Simulation summary

* ordered Hg₀.₅Zn₀.₅S (space group Cm, monoclinic): r²SCAN+SOC (remark: doubtful: it includes the strain energy of another functional's geometry) formation energy -0.61 eV per atom
* NiCuZnAl (space group P4mm, tetragonal): MS1 density of states within about 0.4 eV of the Fermi level 0.344 states/eV per atom
* ZrAu₂Al (space group Fm3̄m, cubic): DFT-r2SCAN volume 18.1 Å³ per atom
* Nb₂Co₂GaSb (space group I4̄2d, tetragonal), Ta-for-Nb substitution, substitution level 1/8: PBE0 calculated widest gap near the Fermi level 1.936 eV, calculated gap between filled and empty levels 1.936 eV
* Na3LiCu2As2 (space group Pm): DFT-HSE06 calculated band gap 1.06 eV
* ScInMn2O6 (space group R3), Ge substituting for In, 1 in 4: DFT-r2SCAN substitution energy 0.78 eV
* Ti6NbMoCo4 (space group I4/mmm): DFT (LDA) (remark: doubtful: it includes the strain energy of another functional's geometry) energy of mixing from Ti3MoCo2 and Ti3NbCo2 in the P4/mmm structure 10.21 meV/atom
* ScTi₂Zn₆ (space group P6/mmm, hexagonal), (101̄0) surface, 12.7 Å thick film: PET-MAD-S 1.6 (machine-learned potential) surface energy 1.69 J/m²
* Zr3S2Se4 (space group C2/m), sheet, 3 layers: HSE06+D3(BJ) (remark: doubtful) electron effective mass 0.46 electron masses
* MoTe₂, Al-for-Mo substitution in a sheet, 25% Al doping: optB86b-vdW (remark: doubtful) work function 4.84 eV
* Tl₂HgBr₄ (space group C2/m, monoclinic), (001) surface, 7.4 Å thick film: BEEF-vdW (remark: doubtful: it includes the strain energy of another functional's geometry) surface energy 0.09 J/m²
* BaTiV₂O₈ (space group P3̄m1, trigonal), (101̄0) surface, 4.8 Å thick film: DFT-HSE06 calculated smallest direct gap 1.115 eV